Simulation summary

## tetragonal HfO2(100) deposited on cubic SnTe(110)
r2SCAN+rVV10 with HSE06 band edges results
valence band offset Ev(HfO2) − Ev(SnTe): -3.94 eV
conduction band offset Ec(HfO2) − Ec(SnTe): 2.11 eV

## monoclinic TaAs2(100)/hexagonal Zr5Al3C(10-11), lattice match 2
r2SCAN+rVV10 results
work per unit area to separate the interface into two free surfaces: 3.33 J/m²
minimum distance across the interface d_min: 2.02 Å
ΔΦ (TaAs2 relative to Zr5Al3C): 1.67 eV

## cubic CoSi2(111)/tetragonal SnO2(100)
r2SCAN+rVV10 results
minimum distance across the interface d_min: 1.63 Å
interfacial dipole shift: -1.21 eV

## Cd2Sn2Sb3N in C2
DFT (r2SCAN) results
net magnetic moment μ: 0.00 Bohr magnetons per atom

## GeS/HfSe3 vdW heterojunction
HSE06 with r2SCAN's spin-orbit shift results
calculated band gap of HfSe3: 1.05 eV
calculated band gap of GeS: 2.38 eV

## stannite Cu2CdSnTe4(101) deposited on cubic ZrO2(111)
r2SCAN+rVV10 with HSE06 band edges results
valence band offset Ev(Cu2CdSnTe4) − Ev(ZrO2): 3.61 eV
conduction band offset Ec(Cu2CdSnTe4) − Ec(ZrO2): -0.875 eV

## WSTe/MoSi2N4 vdW heterojunction
r2SCAN+rVV10 results
E_bind: 19.6 meV/Å^2
d_interlayer: 3.62 Å
dipole-induced potential step at the interface: 0.115 eV

## rhombohedral InGaZnO4(11-20)/rhombohedral ScBO3(10-11)
r2SCAN+rVV10 results
work per unit area to separate the interface into two free surfaces: 1.24 J/m²
minimum distance across the interface d_min: 1.88 Å
interfacial dipole shift: 0.377 eV